Computed values

r²SCAN run on tetragonal Zr4MnBi2 (I4/mcm), neutral manganese vacancy, Mn-rich finished: ΔEf = 2.92 eV